First-principles data

Crystal & Space group & Case & Method & Remark & Result & measured \\
\hline
Ca2MgWO6 & P21/c & - & HSE06 & - & theoretical min. direct gap 5.05 eV; theoretical E$_g$ (with SOC) 4.88 eV; theoretical density 5.52 g/cm^3; decomposition energy (negative if stable) -7 meV/atom & - \\
orthorhombic SiSe2 & Ibam & - & HSE06 & - & theoretical energy gap 2.63 eV & SiSe2 (phase not stated): band gap = 2.4 eV \\
MnFe3 & Pm-3m & - & r²SCAN & - & cell volume per atom 11.8 Å^3/atom & - \\
NbCrGe & P$\bar{6}$2m, #189 & - & GGA-PBEsol & - & magnetization M 0.00 μ_B/atom & - \\
Cu2Al2TeSe3 & C2 & - & r²SCAN, harmonic & - & phonon cutoff frequency from r2SCAN 374 1/cm; minimum r2SCAN phonon frequency at cell-doubling zone-boundary points (negative if imaginary) 51 1/cm; upper-to-lower edge frequency ratio of the lowest phonon band gap (r2SCAN, 1 if no gap) 1.58; single-axis r.m.s. atomic displacement √⟨u²⟩ of Cu at T = 0 K (r2SCAN meta-GGA) 0.0538 Å; copper phonon band centre ω$_{av}$ (r2SCAN) 116 1/cm; Cu-sublattice mean force constant at the r2SCAN level 60 N/m & - \\
Pb$_2$Ti$_3$O$_8$ & Cmc2$_1$, #36 & (010) slab & r²SCAN & - & surface energy per unit area 0.21 J m-2 & - \\
Ba2Cu3Sn5 & Ibam & - & r²SCAN, for the best-conducting or the mean polarisation & - & lowest plasmon excitation energy (polarization-averaged or polarized along the best-conducting direction) 11.70 eV & - \\
Mn3V2O8 & Cmce & - & r²SCAN+DMFT at 600 K with no U on the anions, paramagnetic, at long wavelengths & - & static electronic refractive index (DFT+DMFT) 2.30 & - \\
Fe$_7$Ti$_5$O$_{18}$ & P1, #1 & - & r²SCAN+U & - & theoretical density 4.83 g/cm^3; decomposition energy (negative if stable) 11 meV/atom & - \\
Hf$_3$GeC$_2$ & P6$_3$/mmc, #194 & - & r²SCAN & - & rms group velocity of electrons at the Fermi energy 7.49 10⁵ m/s; plasma energy along the a direction 5.15 eV; b-axis plasma frequency 5.15 eV; plasma frequency ω$_p$ along c 4.45 eV & - \\
Mg$_4$Pt$_2$GaGe & P$\bar{6}$m2, #187 & - & r²SCAN, for the best-conducting or the mean polarisation & above a zero of ε1 at 3.39 eV that is too damped to count & lowest plasmon excitation energy (polarization-averaged or polarized along the best-conducting direction) 14.85 eV & - \\
LiGeTe$_2$ & P$\bar{1}$, #2 & temperature: 300, mass of: Li, mass: 23.0 & Boltzmann equation in PET-MAD, on a structure that the potential relaxed and DFT didn't, with Li's mass set to 23 & - & mean frequency-normalised phonon broadening at room temperature from Boltzmann transport using an ML force field with one element's atomic mass artificially changed 15.32 % & - \\
CsDyCdTe$_3$ & Cmcm, #63 & - & HSEsol & 4f levels left out & theoretical min. direct gap 2.15 eV; theoretical E$_g$ (with SOC) 1.84 eV & - \\
CdGa4Sb4S & R3m & - & r²SCAN & - & theoretical density 5.36 g/cm^3; decomposition energy (negative if stable) 8 meV/atom; atomization energy per atom 2.89 eV/atom & - \\
La3Mg4Si4 & Immm & - & r²SCAN & - & enthalpy of formation -0.51 eV/atom & - \\
Hf$_4$CdZn & Cmmm, #65 & (110) slab & r²SCAN & - & surface energy per unit area 1.95 J m-2 & - \\